HSE run on tetragonal potassium perbromate (KBrO₄) in I4₁/a finished: net spin moment = 0.0 μ_B/atom
r²SCAN run on trigonal LiBa₂Sn₆ in P-3m1 finished: net spin moment = 0.0 μ_B/atom
optB86b-vdW run on tetragonal tin tetrafluoride (SnF₄) in I4/mmm finished: net spin moment = 0.0 μ_B/atom
r2SCAN+rVV10 run on orthorhombic CsDy₂Cl₇ in Pnma (remark: 4f moments left out) finished: net spin moment = 0.0 μ_B/atom
r2SCAN+rVV10 run on orthorhombic Hg₂CdSe₂S in Imm2 finished: net spin moment = 0.0 μ_B/atom
r²SCAN run on La2CuBi4 in P-4m2 finished: net spin moment = 0.0 μ_B/atom
r²SCAN run on rhombohedral Mg₂Ti₅C₃ in R-3m finished: net spin moment = 0.0 μ_B/atom
r2SCAN+U run on orthorhombic CaFe₃O₅ in Cmcm finished: net spin moment = 0.0 μ_B/atom
r2SCAN+rVV10 run on tetragonal Sr₂Cu₂ZnO₂S₂ in I4/mmm finished: net spin moment = 0.0 μ_B/atom
r²SCAN run on trigonal PtAs in P-3m1 finished: net spin moment = 0.0 μ_B/atom
r2SCAN+rVV10 run on monoclinic Zn₂Sn₂SbAs₃ in C2 finished: net spin moment = 0.0 μ_B/atom
GGA-PBEsol run on cubic Ir₃Ge₇ in Im-3m finished: net spin moment = 0.0 μ_B/atom
r2SCAN+rVV10 run on monoclinic Mg₂HgTe₃ in Cc finished: net spin moment = 0.0 μ_B/atom
r2SCAN+rVV10 run on tetragonal Cd₃ZnTe₄ in I-42m finished: net spin moment = 0.0 μ_B/atom
r²SCAN run on trigonal MgZnSeS in P3m1 finished: net spin moment = 0.0 μ_B/atom
r²SCAN run on orthorhombic TiTaSi in Fddd finished: net spin moment = 0.0 μ_B/atom
r²SCAN run on tetragonal Li₂YTa₂O₇ in I4/mmm finished: net spin moment = 0.0 μ_B/atom
rev-vdW-DF2 run on Al2Te5 in C2/m finished: net spin moment = 0.0 μ_B/atom
r2SCAN+rVV10 run on orthorhombic HfSiTe₃ in Pnma finished: net spin moment = 0.0 μ_B/atom
HSE06+D3 run on rhombohedral Sb₈Te₉ in R-3m finished: net spin moment = 0.0 μ_B/atom
r2SCAN+U run on α-vanadium oxysulfate (remark: the magnetic order is undecided) finished: net spin moment = 0.1 μ_B/atom
r²SCAN run on orthorhombic Mg₂CdTe₃ in Cmc2₁ finished: net spin moment = 0.0 μ_B/atom
r²SCAN run on Gd4Si3 in I-43d (remark: the magnetic order is undecided) finished: net spin moment = 0.0 μ_B/atom
GGA-PBEsol run on YMg2In3 in Pmmm finished: net spin moment = 0.0 μ_B/atom